Simulation summary

compound, symmetry, system, method, remark, E_surf [J/m²]
BeZn2S2Se, Imm2, "(010) facet, 11.1 Å slab", PBEsol, -, 0.6
ε-Au3In, -, "(100) facet, 4.7 Å slab", PW91, doubtful: it includes the strain energy of another functional's geometry, 0.4
Co3Si, P63/mmc, "(0001) facet, 3.9 Å slab", MACE-MPA-0 (machine-learned potential), -, 2.0
MoCo, P4/mmm, "(101) facet, 17.0 Å slab", PBEsol, -, 2.9